HSE06 with spin–orbit coupling run on As₂SeS₂ [#14] finished: Seebeck coeff. (intrinsic, 2nd most conductive direction, 900 K) = -95 uV/K, Seebeck coefficient S of the undoped material at 900 K along the principal axis of lowest conductivity = -5 uV/K
r2SCAN with spin–orbit coupling run on RbCr(C2O4)2·2H2O [C2/m] finished: orbital magnetic moment of chromium with spins along [1 0 0.14] = -0.020 μ_B
DFT (r2SCAN) run on SrAuGa3 [Cmcm] finished: EFG tensor eigenvalue Vzz for Au = 12.1 ×10²¹ V/m², ηQ(Au) = 0.15
r2SCAN with spin–orbit coupling run on BaAgBiTe₃ [#11], p-type carriers (remark: The undoped crystal's own electrons and holes change the coefficient by 10 μV/K or more up to 10¹⁸ per cm³ at 300 K, up to 10¹⁹ at 600 K and up to 10²⁰ at 900 K, and the second set's often at heavier doping and lower temperature too. Those values, of which some even have their sign reversed, hang on the gap, and on giving electrons and holes the same relaxation time. r2SCAN usually makes a gap too narrow. HSE06 gives these bands a gap of 0.54 eV) finished: S (600 K, doping 1e+21 cm⁻³) = 28 uV/K
DFT (r2SCAN) run on LiPdAu₂O₄ [#12], Mössbauer hyperfine parameters of 197Au finished: QS(Au) = -2.71 mm/s, EFG tensor eigenvalue Vzz for Au = -25.3 ×10²¹ V/m², ηQ(Au) = 0.20
DFT (r2SCAN) run on Nb14IrPt [Cmmm] finished: EFG tensor eigenvalue Vzz for Ir = 27.4 ×10²¹ V/m², ηQ(Ir) = 0.23, abs(CQ) for Ir = 540 MHz, highest NQR transition frequency for Ir = 272 MHz, EFG tensor eigenvalue Vzz for Pt = 21.5 ×10²¹ V/m², ηQ(Pt) = 0.43
DFT (r2SCAN) run on SrCu₂GeS₄ [#5] finished: Sr rms displacement from equilibrium along a, ⟨u_a²⟩^(1/2), at 298 K = 0.111 angstrom, rms displacement u_rms of Sr along [010] at T = 298 K = 0.127 angstrom, 298 K rms displacement ⟨u_c²⟩^(1/2) of strontium atoms = 0.119 angstrom, Cu rms displacement from equilibrium along a, ⟨u_a²⟩^(1/2), at 298 K = 0.167 angstrom, rms displacement u_rms of Cu along [010] at T = 298 K = 0.119 angstrom, 298 K rms displacement ⟨u_c²⟩^(1/2) of copper atoms = 0.142 angstrom
DFT (r2SCAN) run on Co₅Ir₂ [#12] finished: EFG tensor eigenvalue Vzz for Ir = -4.02 ×10²¹ V/m², ηQ(Ir) = 0.29, abs(CQ) for Ir = 79.3 MHz, highest NQR transition frequency for Ir = 40.2 MHz
DFT (r2SCAN) run on Ba₅NbN₄F₂ [#38] finished: energy offset ΔE to the next same-spin valence band = 1.50 eV
DFT (r2SCAN) run on Sr₈PtAgAu₂ [#10] finished: EFG tensor eigenvalue Vzz for Pt = -2.33 ×10²¹ V/m², ηQ(Pt) = 0.23, EFG tensor eigenvalue Vzz for Au = -2.80 ×10²¹ V/m², ηQ(Au) = 0.28
DFT (r2SCAN) run on SrZn [#63] finished: first-neighbor distance r(Zn–Zn) = 2.55 angstrom, shortest Sr–Zn distance = 3.30 angstrom
r2SCAN with HSE06 band edges run on Ca₅SeS₄ [#12], point defect Mn_Ca, 4i site, fractional coordinates 0.4, 0, 0.6, growth regime where this defect forms most readily finished: formation energy in the +2 charge state with the Fermi level at the valence band maximum = -0.23 eV, formation energy in the +1 charge state with the Fermi level at the valence band maximum = -0.13 eV, formation energy in the 0 charge state with the Fermi level at the valence band maximum = 0.46 eV
r2SCAN+rVV10 run on AgAu₂Te₄ [#88], Mössbauer hyperfine parameters of 197Au finished: QS(Au) = 3.29 mm/s, EFG tensor eigenvalue Vzz for Au = 31.0 ×10²¹ V/m², ηQ(Au) = 0.06
DFT (r2SCAN) run on Nb₂RhAu [#123] finished: EFG tensor eigenvalue Vzz for Nb = -0.34 ×10²¹ V/m², abs(CQ) for Nb = 2.63 MHz, highest NQR transition frequency for Nb = 0.439 MHz
r2SCAN+rVV10 run on VOF3 [P21/c] finished: root-mean-square displacement of V along one axis at 0 K = 0.042 angstrom, root-mean-square displacement of O along one axis at 0 K = 0.060 angstrom, root-mean-square displacement of F along one axis at 0 K = 0.064 angstrom
r2SCAN with spin–orbit coupling run on V₂Co₃Pt₄ [#12] finished: MAE/V = 0.70 MJ/m³, MAE = 0.11 meV per magnetic atom, anisotropy field Ba = 4.1 T, magnetic hardness parameter √(K/(μ₀M_s²)) = 2.21, theoretical (BH)_max = 36 kJ/m³
DFT (r2SCAN) run on Ca₂ZrSnN₄ [#10] finished: m* (hole polaron) = 0.82 m_0
HSE06 with spin–orbit coupling run on BaLa₂In₂S₇ [#55], p-type carriers finished: max. power factor/τ (T = 300 K) = 18 ×10¹⁰ W/(m K² s), max. power factor/τ (T = 600 K) = 27 ×10¹⁰ W/(m K² s), max. power factor/τ (T = 900 K) = 31 ×10¹⁰ W/(m K² s)
DFT (r2SCAN) run on Ca2RuIrSi2 [P-4m2] finished: ηQ(Si) = 0.12
r2SCAN+rVV10 run on CsK4AuBi2 [P63/mmc] finished: EFG tensor eigenvalue Vzz for Au = -46.6 ×10²¹ V/m², ηQ(Au) = 0.00
r2SCAN with HSE06 band edges run on Bi₃SbO₇ [#2], point defect W_Sb, Wyckoff position 1a at (0, 0, 0), chemical potentials most favourable to the defect finished: formation energy in the +1 charge state with the Fermi level at the valence band maximum = -1.91 eV, formation energy in the 0 charge state with the Fermi level at the valence band maximum = 0.71 eV, formation energy in the -1 charge state with the Fermi level at the valence band maximum = 3.64 eV
r2SCAN+rVV10 run on Sr2As [Fm-3m] finished: net magnetization = 0.0 μ_B/atom
hybrid DFT (HSE06) run on SnSTe (Te fraction 0.1) [#62], randomly mixed alloy finished: gap from the valence-band maximum to the Γ-point conduction-band edge = 1.37 eV
r2SCAN+rVV10 shifted to the HSE06 gap run on Rb₆I₅ [#12] finished: real part of the refractive index for E ∥ b at 589 nm = 1.22, 589 nm index of refraction with vibration direction nearly normal to (001) = 1.22, refractive index at 589 nm in a direction 7° from the a axis = 1.38
r2SCAN+rVV10 shifted to the HSE06 gap run on RbOsOCl₄ [#12] finished: refractive index at 589 nm = 3.38
HSE06 with spin–orbit coupling run on La₃Si₃Cl₂ [#12], negative charge carriers (e⁻) finished: S (900 K, doping 1e+18 cm⁻³) = -19 uV/K, S (900 K, doping 1e+19 cm⁻³) = -19 uV/K, S (900 K, doping 1e+20 cm⁻³) = -19 uV/K
DFT (r2SCAN) run on V2CuAu [P4mm] finished: Curie temperature (Tc) = 357 K, mean-field estimate of the ordering temperature = 452 K, TCW = -161 K, spin-wave bandwidth = 189 meV
G0W0 from HSE06 run on K₂CuNbS₄ [#70], lattice parameters and atomic positions from r2SCAN+rVV10 finished: theoretical Eg^dir = 3.94 eV
DFT (r2SCAN) run on Ca5AuIn4 [P4/mmm] finished: EFG tensor eigenvalue Vzz for Au = -3.71 ×10²¹ V/m², ηQ(Au) = 0.00, abs(CQ) for Au = 49.1 MHz, highest NQR transition frequency for Au = 24.5 MHz
r2SCAN+U shifted to the HSE06 gap run on SrMn₃(PO₄)₃ [#74] finished: optical absorption coefficient for vertical transitions at a wavelength of 589 nm = 9.2 per μm
DFT (r2SCAN) run on V₃Ni deposited on amorphous SiO₂ (remark: a learned potential made the glass) finished: unrelaxed W_sep = 1.626 J m-2
r2SCAN shifted to the HSE06 gap run on SrCa2F7 [Cm] finished: Abbe number (νd) = 6.6